First-principles data

a shorted capacitor of tetragonal (P4mm) BaTiO3 (001) between Pt(001) electrodes, 17 cation planes thick, ending in BaO, fcc Pt strained to fit the film, abrupt single-domain model, with Sr in place of all the outermost cations at its top interface, polarized toward the top interface by r²SCAN+rVV10 (remark: not checked against measurements) -> film-center-to-bulk ratio of out-of-plane polarization 98 %